With r²SCAN, we obtain for NiPdSi2 (P4/nmm) (no spin) a density of 7.17 g/cc, a cohesive energy (E_coh) of 4.92 eV atom⁻¹ and a DOS at the Fermi level of 0.28 per eV per atom.

Calculations on KMoBr4 (P2/c) with r2SCAN+rVV10 yield a density of 3.91 g/cc and a cohesive energy (E_coh) of 3.25 eV atom⁻¹.

With r2SCAN+rVV10, we obtain for rhombohedral K3Au3Sb2 (R-3m) a calculated minimum vertical gap between the valence and conduction bands of 1.12 eV.

Calculations on orthorhombic CsTcO(OH)F2 (Pbcm) with r²SCAN yield a formation enthalpy of -2.1 eV atom⁻¹.